Simulation summary

| Formula | Space group | Method | Result |
|---|---|---|---|
| RhGeSbO6 | P-31c | DFT (r2SCAN) | polaron mass for electrons 1.7 m_0; effective mass of the hole polaron 4.1 m_0 |
| Na4NpTa3N8 | R-3m | DFT (r2SCAN) | hull distance 27 meV/atom |